crystal & symmetry & case & method & remark & result \\
\hline
a-Si$_3$N$_4$ with 4.3 NH$_2$/nm² and 4.3 NH/nm² & - & etch step (*N)2(*NH)SiF + HCl(g) → (*N)(*NH)SiClF + *NH (HCl breaking the Si-N back bond (to *N)), Si site with initial bond lengths Si-F 1.61 Å and Si-N 1.70, 1.78, 1.82 Å, breaking the 1.78 Å bond, 1.16 nm² cell & RPBE//r2SCAN+rVV10 & not checked against measurements; one patch of a glass that a learned potential made; one site of one small amorphous model; the surface is metastable, as it has a lower form & reaction energy ΔE at the best site identified (product minus isolated reactants) -0.97 eV \\
a-Ga-Zn-O (cation ratio Ga:Zn = 5:1) & - & Ga atom (bonded to 4 O; 2.82 Å from the defect) at interstitial H (charge -1; as H on metal; nearest metals Zn at 1.6 Å, Ga at 1.8 Å, Ga at 2.7 Å, Ga at 2.8 Å and Ga at 2.8 Å) & HSE06 on r2SCAN geometries & such values missed their lab check; a learned potential made the glass; usually not the lowest form at this charge & ⁷¹Ga QCC (C_Q) 11.3 MHz \\
HF$_2$⁻-induced splitting of the Si–N bond of the water-solvated silicon nitride cluster Si(OH)$_3$-NH$_2$ & - & no added explicit water, 1 mol L⁻¹ etchant, associative reaction path & DLPNO-CCSD(T)/CBS//B3LYP-D4 plus ωB97M-V/SMD solvation & this method missed its lab check; with so few waters the separated reactants lie too high, so the etchant seems too reactive & product-complex free energy at 25 °C, referenced to the free reactants -37.9 kJ mol⁻¹ \\
amorphous Ga-Zn oxide (Ga:Zn = 1:1) & - & Zn atom (bonded to 4 O; 3.19 Å from the defect) at interstitial H (charge -1; as H on metal; nearest metals Zn at 1.6 Å, Zn at 2.0 Å, Zn at 3.2 Å, Ga at 3.2 Å and Zn at 3.5 Å) & HSE06 on r2SCAN geometries & such values missed their lab check; a learned potential made the glass; usually not the lowest form at this charge; the sign means little, as η is near 1 & C_Q (e²qQ/h) of ⁶⁷Zn 16.6 MHz \\
aqueous conversion of [Y(C5H7O2)(OH)(H2O)5]⁺ (square antiprismatic, singlet, ligand bound by 2 carbonyl O) to [Y(C5H7O2)(OH)(H2O)5]⁺ (dodecahedral, singlet, ligand bound by 2 carbonyl O) & - & ligand, in any protonation state: acetylacetonate & ωB97M-V/SMD//B3LYP-D4 with 12 explicit outer waters and a learned potential's vibrations & not checked against measurements; unsure by about 10 kJ/mol & ΔG° at 25 °C 11.0 kJ mol⁻¹ \\
Sn at the (11-23)[1-100] symmetric tilt grain boundary in hcp Ru & - & one solute atom per 0.83 nm² & DFT-r2SCAN & only its sign was checked against measurements; the host has moments that may be an artifact & Rice-Wang change in work of separation per solute atom, solute at its most stable site on either fracture surface (negative if embrittling) -1.78 eV; change in the Griffith work of interfacial separation due to the solute (most stable site on either fracture surface) -0.34 J m-2 \\
bixbyite In$_2$O$_3$ exposing an adsorbate-free (111) plane & - & N atom (bonded to 2 C and Hf) of intact adsorbed HfCp(NMe2)3, coverage = 0.56/nm2 & PBEsol ΔSCF on r2SCAN+rVV10 geometries & not checked against measurements; at best metastable, as a reacted form is lower & core-level shift of N 1s, referenced to N bonded to 2 C and Hf in isolated HfCp(NMe2)3, mean of 3 such atoms -0.08 eV \\
m-HfO$_2$ & - & pair made of a Lu dopant on a Hf site and a Cu interstitial, charge state +1, total spin 1/2, approximate point group C1 & DFT-HSE06 & - & total spin-up minus spin-down population of the Cu atoms 0.64 electrons; total spin-up minus spin-down population of the Hf atoms -0.01 electrons; total spin-up minus spin-down population of the Lu atoms 0.00 electrons; total spin-up minus spin-down population of the O atoms 0.37 electrons \\
oxygen transfer to the surface (WOCl$_4$* → WCl$_4$* + O*) on tetragonal WSi$_2$(112) with Si termination and an initial O adatom density of 12.1 nm⁻² & - & surface cell area 1.24 nm² & optB88-vdW//rev-vdW-DF2 & the same calculation in rev-vdW-DF2 missed its lab check on clean surfaces' barriers; the barrier may be far too high, as the path may not begin at the reactant's lowest pose; the surface itself rearranges; the layer rearranges into a higher form than its reference, and a lower one may exist; may include a further rebuilding of the surface; it binds differently on the clean surface & transition-state energy relative to that on the clean surface, both referenced to the gas phase 1.95 eV \\
TiSi & Pnma & free-standing 1.45 nm thick (010) film, 8 atomic layers, 300 K, current along [100] & DFT-r2SCAN & not checked against measurements & ballistic conductance per width G/W at -0.2 eV relative to the Fermi level 5.36 G₀/nm; ballistic conductance per width G/W at -0.1 eV relative to the Fermi level 3.83 G₀/nm; ballistic conductance per width G/W at +0.1 eV relative to the Fermi level 3.76 G₀/nm; ballistic conductance per width G/W at +0.2 eV relative to the Fermi level 4.80 G₀/nm \\
a 5-layer stack of MoSe2 in AbA BcB AbA CaC AbA stacking & - & sites lettered from the bottom, anions in capitals & r2SCAN+rVV10 & not checked against measurements & valence band maximum at the Γ point with respect to the top-surface vacuum level -5.216 eV; fraction of the VBM state localized on layer 1 from the bottom 10 %; fraction of the VBM state localized on layer 2 from the bottom 42 %; fraction of the VBM state localized on layer 3 from the bottom 35 %; fraction of the VBM state localized on layer 4 from the bottom 12 %; fraction of the VBM state localized on layer 5 from the bottom 2 % \\
gaseous GeF(NH2)3 & - & name: triaminofluorogermane & binary-encounter-Bethe (BEB) theory on G0W0 levels//ωB97X-D3(BJ) & this method missed its lab check & peak electron-impact TICS 12.3 Å² \\
α-quartz SiO$_2$(10-10) with 7.6 vicinal silanols per nm² & - & band of the O-H stretch of weakly hydrogen-bonded OH bonded to Si (3 modes per cell) at the reacting site before the step O-H* + HfCl4 → O-HfCl3* + HCl, cell area 1.3 nm² & DFT-PBEsol & - & mean bond length ⟨r⟩ of the stretching bonds 0.989 Å \\
Si(100)-2×1 slab with the dangling bond of every dimer atom saturated by one H & - & reaction Si-H* + InCp → Si-In* + CpH (ligand exchange on a hydrogen-ended surface), 1.18 nm² supercell & HSE06-D3(BJ)//r2SCAN+rVV10 & not checked against measurements & reaction barrier with respect to the adsorbed initial state 1.05 eV; E(TS) − E(separated reactants) 0.62 eV; reverse barrier from the adsorbed products 0.67 eV; overall barrier for reaction and desorption, taken as the largest uphill energy difference from any earlier to any later state 1.05 eV \\
cubic OsAl & Pm-3m & Y dopant on an Al site & optB86b-vdW on r2SCAN geometries & not checked against measurements & defect formation energy of dissolved Y, chemical potentials fixed by bulk Y and bulk Al 1.80 eV \\
MgO:Be (rock salt, 4 Be_Mg in 16 f.u.) & - & one quasi-random cell, (001) film clamped to the lattice of TiN, space group P1, pseudocubic axes a ≤ b & DFT (LDA) & not checked against measurements; the film keeps a shear from its dopants' order; includes local shifts around the defects & P$_{ionic}$ from formal oxidation states 51.0 μC/cm2 \\
an extra Ag atom in amorphous La2O3 & - & charge -1, Fermi level at mid-gap, mean over cells' lowest sites & DFT-r2SCAN & not checked against measurements; a learned potential made the glass; the glass settled further in some cells & E$_{sol}$ (ref. bulk Ag) 1.69 eV; insertion energy relative to an isolated Ag atom -1.18 eV \\
sphalerite (ZnS) & - & Ti dopant on a Zn site & r2SCAN with HSE06 band edges & a further charge may be stable; this method missed its lab check & q$_{max}$ (stable charge states) 2 e; lowest value of q among the stable charge states 0.00 e \\
theta-Al2O3 & C2/m & Si on Al's site next to interstitial H, charge 0, C1 symmetry, local vibrational mode: the 3rd highest of 3, a bend or wag of H across its bonds to Si and Al & PBEsol at r2SCAN's lattice & - & vibrational frequency in the harmonic approximation 1251 cm-1 \\
Aurivillius-phase SrBi$_2$Ta$_2$O$_9$ & Cmc2$_1$ & Li dopant on a Sr site, atoms exchanged with reservoirs of the pure elements & r2SCAN with HSE06 band edges & not checked against measurements & formation energy ΔE$_f$ with the Fermi level at the center of the bandgap 3.97 eV; most stable charge state with the Fermi level at midgap -1 e \\
perovskite cell of 8 BaTiO$_3$ units with co-substitution of 1 Ba by Y and 1 Ti by Al & - & quasi-random site occupation (one cell), zero-stress geometry & HSE06 on r2SCAN+rVV10 geometries & not checked against measurements & E$_{form}$ from 0.875 perovskite-type BaTiO$_3$ and 0.125 perovskite-type YAlO$_3$ 197.0 meV per formula unit \\
bare WC(0001), ending in W & - & ordered monolayer of the carboxylic acid C9H18O2 (R-COOH → RCOO* + ½ H2, R = octyl), 5.47 molecules per nm², 2 per cell & optB88-vdW on rev-vdW-DF2 geometries & this kind of calculation missed its lab check; such changes were mostly too negative; noisy by about 0.05 eV & work function change upon coating -2.00 eV \\
tetragonal polymorph of HfO$_2$ (P42/nmc) with 6.25% of its cation sites taken by Al and 6.25% by P & - & stress-free, Hf$_{28}$Al$_2$P$_2$O$_{64}$ SQS supercell, one configuration & HSE06 on r2SCAN+rVV10 geometries & not checked against measurements; the tetragonal cell is distorted, and is tetragonal only on average & calculated bandgap (counting any defect levels) 6.11 eV \\
bare Mo(110) surface & - & band of the bend of CH bonded to two C and Co (mixed with the C-C stretch of CH bonded to two C and Co; the 3rd highest in wavenumber of 6 such; 2 modes per cell) at the reacting site after the step CoCp(CO)2 → Co(C5H5)(CO)* + CO*, cell area 1.1 nm² & rev-vdW-DF2 & not checked against measurements; the product may have lower forms & per-cell infrared absorption intensity for light polarized normal to the surface 0.1 km/mol \\
HfZrO$_4$ & Pc & pair made of a N dopant on an O site and a W dopant on a Hf site, polar orthorhombic phase, Hf and Zr in alternate (001) planes, charge -1, spin 1, on the O site with 2 Hf and 2 Zr at a mean 2.19 Å, about C1 symmetry, nucleus: Zr with 6 O at 2.11 to 2.33 Å and 1 N at 2.18 Å, 3.35 Å from the atom with the most spin & DFT-HSE06 & - & ∫(ρ↑ − ρ↓) dV over the atom's Voronoi cell 0.013 electrons; s-projected spin magnetization within the atom's PAW sphere 0.003 electrons; d-orbital spin population in the atom's PAW sphere 0.009 electrons \\
cubic Mo$_3$Si & Pm-3n & migration of the Ge interstitial & PBEsol on r2SCAN geometries & not checked against measurements; a lower path may be missing & 3D migration barrier 1.18 eV; highest saddle-point energy along the Ge diffusion path relative to bulk Ge 7.46 eV \\
Hf$_{0.5}$Zr$_{0.5}$O$_2$:N in the monoclinic P21/c phase, N on 3.12% of the anion sublattice, compensating V_O on 1.56% of sites & - & in-plane lattice fixed to the polar phase's (111) plane at +2% biaxial strain, most stable orientation of this phase, one Hf$_{16}$Zr$_{16}$O$_{61}$N$_2$ special quasirandom structure & DFT-PBEsol & not checked against measurements & total energy relative to the ferroelectric orthorhombic (Pca2_1) film -23.8 meV per formula unit \\
bare amorphous InGaZnO4 & - & reaction N2H4 → NHNH2* + H* (dissociative adsorption), 1.16 nm² cell & transition-state theory on rev-vdW-DF2//r2SCAN+rVV10 & r2SCAN+rVV10 missed its lab check on barriers; a lower path may exist; one patch of a glass that a learned potential made & decadic logarithm of the unimolecular rate constant (s⁻¹) for reaction of the adsorbed complex at 100 °C 1.4; decadic logarithm of the unimolecular rate constant (s⁻¹) for reaction of the adsorbed complex at 200 °C 3.9; decadic logarithm of the unimolecular rate constant (s⁻¹) for reaction of the adsorbed complex at 300 °C 5.5; decadic logarithm of the unimolecular rate constant (s⁻¹) for reaction of the adsorbed complex at 400 °C 6.6 \\
interstitially incorporated Co in amorphous AlN & - & net charge +3, Fermi energy at midgap, cell average over ground-state sites & r2SCAN+rVV10 on r2SCAN geometries & not checked against measurements; a learned potential made the glass; an electronic state is unsure; charge or spin leaves the guest in some cells & E$_{sol}$ (ref. bulk Co) 4.04 eV; insertion energy relative to an isolated Co atom -0.85 eV \\
5-atom Re cluster on the Ag(111) surface & - & lowest-energy flat-lying configuration & r2SCAN+rVV10 & the flat form isn't level & min. d(Re–Re), intracluster 2.27 Å; d$_{min}$(Ag_surf) 2.69 Å; q$_B$(cluster) 0.41 e; total Hirshfeld spin moment of the cluster 0.3 μ_B; adhesion energy of the cluster to the support, without cluster relaxation energy (positive = attractive) 8.29 eV \\
a-In-Ga-O (cation ratio In:Ga = 1:2) & - & Ga atom (neighbours O at 1.85, 1.94, 2.05 and 2.05 Å; H at 1.72 Å; nearest metal Ga at 2.96 Å; 1.72 Å from the defect) at an O vacancy holding one H (charge +1; as H on metal; the missing O was bonded to 1 In and 2 Ga; nearest metals Ga at 1.9 Å, In at 2.3 Å, Ga at 2.5 Å, Ga at 2.8 Å and Ga at 3.5 Å) & DFT-r2SCAN & such values missed their lab check; a learned potential made the glass & ⁷¹Ga QCC (C_Q) 21.6 MHz; electric field gradient asymmetry parameter 0.62 \\
cubic Cu & Fm-3m & randomly placed Ta atoms on Cu sites, N$_{defects}$/N$_{sites}$ = 12.0/100 & DFT-PBEsol & - & Fermi-level DOS per atom 0.45 states/(eV atom) \\